Calculated properties

Compound	Space group	Case	Functional	Remark	Result
Li2Cu2TeO6	C2/m	(001) surface, ending in half a plane of Li over 2 O, pattern: 2 of 2 that end so, from the bulk band edges	HSE06	-	E_vac − E_CBM 1.7 eV
Sn3O4	P21/c	neutral Sn vacancy, site 4e at 0.33 0.0 0.71, Sn-rich	r²SCAN+rVV10	-	E_f 5.1 eV
Sn3Ba4O10	I4/mmm	(105) surface, outermost layer half a plane of Ba2O, subsurface O, from the bulk band edges	HSE06	-	E_vac − E_CBM 2.3 eV
C14H14Cl2N4Pb	P2/c	(001) surface, ending in H over C, NH, C (out of CCl), 2 H, CH, C, H, C, H, CN, C, C, CN, H, C, H, C, CH, 2 H, CCl, NH, C, H, Pb, H, C, NH, CCl and 2 H, from the bulk band edges	r²SCAN+rVV10	-	VBM depth below vacuum 5.9 eV
C13H12Br2N4OPb	P-1	-	r²SCAN+rVV10	-	formation energy per atom -0.1 eV per atom
wurtzite-stannite ZnAg2SiS4	-	nitrogen substitutional on sulfur, crystallographic site 2a located at 0, 0.65, 0.32	r²SCAN with HSE06 band edges	-	ε(0/-1) − Ev 0.78 eV; Ec − ε(0/-1) 1.76 eV
TiCsF4	P4/nmm	(100) surface, outermost layer CsF, subsurface F and, on the other side, outermost layer F, subsurface TiF	r²SCAN+U	-	mean surface energy γ 0.49 J m⁻²; filled surface-state position with respect to the VB maximum 0.15 eV; mean direction-averaged surface stress (tensile positive) -0.3 N/m
GeSiS3	P21/c	(010) surface, outermost layer S, subsurface Ge, from the bulk band edges	HSE06	-	E_vac − E_CBM 3.8 eV
8H-ZnS	-	zinc self-interstitial, defect formation energy minimized over growth conditions	r²SCAN with HSE06 band edges	further charges may be stable	defect formation energy at mid-gap 2.10 eV
MgZn2-type Al2Hf	-	neutral hafnium vacancy, in the hafnium-rich limit	r2SCAN	-	unrelaxed defect formation energy 3.18 eV
RhF3	R-3c	chlorine substitutional on fluorine	r²SCAN with HSE06 band edges	-	unpaired-electron count n_unp at a net charge of +1 1; unpaired-electron count n_unp at a net charge of 0 0.00
InGaZnO4	P2/m	F on O's site next to Si on Ga's site, an ordered alloy	HSE06	-	total magnetization for charge state q = +2 0 μ_B